Crystal, Symmetry, Case, Functional, Remark, Result
BrN₃Pb, Pnma, -, HSE06, -, calculated Eg 3.74 eV
MnAl (manganese aluminum), Pm-3m, "magnesium-for-aluminum substitution, 1/16 substitution", HSE06, -, density of states within about 0.4 eV of the Fermi energy 0.311 states/eV per atom; spin polarization near EF -48.02 %; net spin magnetisation per cell 59.79 μB; highest spin moment of any atom 3.963 μB
Al₂B₂Ru₃, Cmmm, -, PBEsol, -, density of states within about 0.4 eV of the Fermi energy 0.425 states/eV per atom
Cu₂SbTe₃, Cc, "cobalt-for-copper substitution (site 1 of 2), 1/12 substitution", r2SCAN+rVV10, -, density of states within about 0.4 eV of the Fermi energy 0.456 states/eV per atom
Ga₂InPSb₂, Cm, "(010) facet, 4.2 Å slab", HSE06, -, calculated Eg 1.89 eV
ordered Cd₀.₃₇₅Hg₀.₅Zn₀.₁₂₅Te, Pm, "neutral tellurium on the mercury site (site 2 of 4), supercell size: 32 atoms, reference: pure elements", PBEsol, -, E_form 1.59 eV
Cu₆InZn₆, C2/m, "neutral copper on the zinc site (site 3 of 3), supercell size: 26 atoms, reference: pure elements", r2SCAN, -, E_form 0.23 eV
CuTaTi, P4/nmm, "(100) facet, 6.4 Å slab", HSE06, -, density of states within about 0.2 eV of the Fermi energy 0.639 states/eV per atom
Ti3Sn, Pm-3m, "Lu substituting for Ti, 1 in 24", PBEsol, -, energy of substitution 0.35 eV
Hf₅Si₄, P-31m, "neutral hafnium monovacancy (8-fold site), 54-site supercell, μ_Si at the Si-rich limit", WC, doubtful: it includes the strain energy of another functional's geometry, E_form 1.64 eV
CuNa₅O₂Te, P4/mmm, "antimony-for-tellurium substitution, 1/4 substitution", HSE06, -, calculated maximum gap around the Fermi energy 1.572 eV; calculated E_gap (HOMO-LUMO) 0.000 eV; net spin magnetisation per cell 1 μB; highest spin moment of any atom 0.516 μB
CaO₂ (calcium dioxide), Pna2₁, "(010) facet, 5.4 Å slab", r2SCAN, -, conduction band minimum below the vacuum level 1.08 eV
AlB₄Mo, Immm, "sulfur-for-boron substitution, 1/16 substitution", r2SCAN, -, density of states within about 0.4 eV of the Fermi energy 0.247 states/eV per atom
ScPdGa, Pnma, "(001) surface, 3.7 Å film", SOGGA, -, vacuum work function 4.25 eV
TlFeBr3, Pnma, "(010) surface, 7.6 Å film", PBEsol, -, mean nearest-neighbour distance 2.543 Å; slab thickness between the outermost nuclei 8.700 Å; closest atom–atom distance 2.387 Å
ThSi2-type YSi2, I41/amd, "Pd substituting for Si, 1 in 20", PET-OMAD-S (machine-learned potential), -, energy of substitution -2.35 eV
LaNiAs2, P4/nmm, "(100) surface, 7.9 Å film", r2SCAN, -, density of states within about 0.2 eV of the Fermi energy 0.723 states/eV per atom
B20 nickel monosilicide, -, "(001) facet, 8.9 Å slab", r2SCAN, -, mean nearest-neighbour distance 2.309 Å; slab thickness between the outermost nuclei 7.628 Å; closest atom–atom distance 2.259 Å
Pd (palladium), R-3m, -, MS1, -, density of states within about 0.2 eV of the Fermi energy 2.017 states/eV per atom; mean Fermi speed 2.693 10⁵ m/s
HgSe₃Zn₂, Cc, "(010) facet, 18.5 Å slab", HSE03, -, ionization potential (IP) 5.99 eV
Cu₂Pt₃W, P4/mmm, "(110) facet, 5.9 Å slab", LDA, -, density of states within about 0.2 eV of the Fermi energy 0.732 states/eV per atom
Ba3Sc2ZrO9, P-3m1, "Lu substituting for Sc, 1 in 4", AM05, -, density of states within about 0.4 eV of the Fermi energy 0.830 states/eV per atom
ordered Ag₃In₀.₅Al₀.₅, R-3, "neutral indium monovacancy, 32-atom simulation cell", TM, -, density of states within about 0.4 eV of the Fermi energy 0.311 states/eV per atom
Cs₂LaLuS₄, P-3m1, "neutral interstitial oxygen atom, supercell size: 32 atoms, reference: pure elements", MACE-MPA-0 (machine-learned potential), -, E_form -1.06 eV
PtPu, Cmcm, "neutral plutonium monovacancy, 24-atom simulation cell", HSE06, -, density of states within about 0.4 eV of the Fermi energy 0.476 states/eV per atom; spin polarization near EF 22.45 %; net spin magnetisation per cell 57.99 μB; highest spin moment of any atom 4.811 μB
ordered Hg₀.₄Zn₀.₆Se₀.₈Te₀.₂, R3m, "(010) facet, 6.3 Å slab", HSE06, -, calculated minimum direct band gap 1.953 eV
AgMgSr₂, P4/mmm, -, HSE06, -, density of states within about 0.2 eV of the Fermi energy 0.760 states/eV per atom
S₃Se₃Sn₂Ta, P3m1, "neutral tantalum monovacancy, 36-atom simulation cell", rVV10, -, density of states within about 0.4 eV of the Fermi energy 0.246 states/eV per atom
TiIr2RhAl4, R-3m, -, BEEF-vdW, not the ground state, density of states within about 0.2 eV of the Fermi energy 0.634 states/eV per atom; spin polarization near EF 52.61 %; highest spin moment of any atom 0.969 μB
CrRh, Cmmm, -, HSE06, doubtful: it includes the strain energy of another functional's geometry, ΔEf 0.49 eV atom⁻¹
Zn4SeTe2S, Cm, -, PBEsol, doubtful, ε(0) 10.9
Ba₈Pt₄Sr, P-1, -, PBEsol, -, density of states within about 0.4 eV of the Fermi energy 0.662 states/eV per atom